amorphous Si3N4 with 4.3 NH2 and 4.3 NH per nm², reaction N-H* + RuCpEt(CO)2 → N-RuEt(CO)2* + CpH (RuCpEt(CO)2 = dicarbonyl(cyclopentadienyl)(ethyl)ruthenium), 1.16 nm² cell; r2SCAN+rVV10 (remark: one patch of a glass that a learned potential made; the slab has a lower form); H–C separation at the saddle point for the bond that forms 1.33 Å; Ru–N separation at the saddle point for the bond that forms 2.18 Å; dTS(N–H) of the bond cleaved in the reaction 1.45 Å; lower bound on ν_imag of the transition state 1154 cm⁻¹
a (110) superlattice of rock-salt MgO and BeO, 1 and 1 cation planes in turn, stress-free; DFT (PBEsol) (remark: not checked against measurements; the rock-salt cell is probably only metastable); energy ΔE relative to a phase-separated mixture of 0.5 MgO (B1) and 0.5 BeO (B4) 471.0 meV per formula unit
an isolated pair of neutral O and Lu atoms, lowest electronic state found, spin-unrestricted; scalar-relativistic CCSD(T) (remark: unlike r2SCAN's); net number of unpaired spins at a separation of 0.6 Å 1
transition state of the gas-phase protolysis MoOCl4 + CH3CH(CH3)OH → MoO(CH3CH(CH3)O)Cl3 + HCl, singlet-state reaction; ωB97X-D3(BJ); r(H–Cl) for the bond being formed 1.51 Å; Mayer bond order of the incipient H···Cl bond 0.57
low-density a-InGaZnO4 (ρ = 5.53 g/cm³), O atom (bonded to 4 In at 2.15 to 2.28 Å), no defects, quench #8; r2SCAN with semicore states (remark: such values missed their lab check; a learned potential made the glass); NQCC C_Q for ¹⁷O 3.27 MHz
phosphosilicate glass with one P to eight Si (modelled as Si32P4O74), one HCl molecule, at one cell's lowest site, centred 2.68 Å from the nearest atom of the undisturbed glass, closest contact H to O 1.59 Å; rev-vdW-DF2 on r2SCAN+rVV10 geometries (remark: not checked against measurements; the glass is a bond-switching model; for the intact gas, which may also react with the glass); E(host + dissolved gas) − E(host) − E(free gas) -0.24 eV
gas-phase reaction In(NEtMe)3 + HF → InF(NEtMe)2 + HNEtMe; ωB97M-V//PBE0-D3(BJ) (remark: not checked against measurements); reaction enthalpy ΔHr at T = 298 K -70.0 kJ/mol; reaction Gibbs free energy at 298 K and 1 bar -85 kJ/mol; reaction Gibbs free energy at 500 K and 1 bar -95 kJ/mol; reaction Gibbs free energy at 700 K and 1 bar -105 kJ/mol
orthorhombic ZrSi [Cmcm], Zr-rich by 0.2 at.%; r2SCAN + transition-state theory with r2SCAN vibrations (remark: this method missed its lab check on diffusion in compounds; a lower path may exist); Ea of Si net-transport diffusivity (not tracer) at 300 °C, ∥ c 1.15 eV; log₁₀ of the c-axis Si diffusivity for net mass transport (not the tracer diffusivity) in cm²/s at 100 °C -18.9; log₁₀ of the c-axis Si diffusivity for net mass transport (not the tracer diffusivity) in cm²/s at 300 °C -13.5; log₁₀ of the c-axis Si diffusivity for net mass transport (not the tracer diffusivity) in cm²/s at 400 °C -12.0; D0 of Si for net transport (not tracer), ∥ c 0.0004 cm²/s; activation volume for net-transport (non-tracer) diffusion of Si along the c axis 0.43 atomic volumes
SiO2 on Si(110), Si dangling bond (backed by three Si, a centre of the Pb family) near the interface, 1.0 Å into the Si from interface 1; HSE06 hybrid DFT (remark: one site in one model; shallow levels aren't counted); equilibrium charge state at EF = E_VBM of Si 1 e; equilibrium defect charge for the Fermi level at EC of Si -1 e
amorphous In-Zn oxide (In:Zn = 1:5), O atom (bonded to 4 Zn; 3.58 Å from the defect) at an O vacancy (charge 0; the missing O was bonded to 1 In and 3 Zn; nearest metals Zn at 1.6 Å, Zn at 1.7 Å, In at 2.2 Å, Zn at 2.6 Å and Zn at 3.1 Å); HSE06 on r2SCAN geometries (remark: such values missed their lab check; a learned potential made the glass); NQCC C_Q for ¹⁷O 2.84 MHz
substitutional rhodium on an zirconium site in a-Ru50Zr50, averaged over sites; PBEsol on r2SCAN geometries (remark: not checked against measurements; a learned potential made the glass; some hops end in hardly any well; only 1 site gave a value; sites were chosen for an easy hop of the host's atom); vacancy exchange barrier with a neighboring Zr vacancy 0.45 eV
gas-phase reaction [Ga(iPr)3]2 → 2 Ga(iPr)3; ωB97M-V//PBE0-D3(BJ) (remark: the dimer is a loose pair); heat of dissociation at 298 K 34.8 kJ/mol; reaction Gibbs free energy at 298 K and 1 bar -19 kJ/mol; reaction Gibbs free energy at 500 K and 1 bar -59 kJ/mol; reaction Gibbs free energy at 700 K and 1 bar -98 kJ/mol